r2SCAN+D3(BJ) run on TiSn2S2Te3Se (Cm) finished: V/N = 27.2 Å3/atom